Ca3Ga4O9 [Cmm2] | r²SCAN+rVV10 | calculated band gap: 3.33 eV
manganese(II,III) oxide [I4_1/amd] | r²SCAN+U | calculated band gap: 1.44 eV
IrP3O9 [P-1] | r²SCAN+rVV10 | calculated band gap: 2.78 eV
TiMo(PO4)3 [R-3] | HSE | calculated band gap: 1.55 eV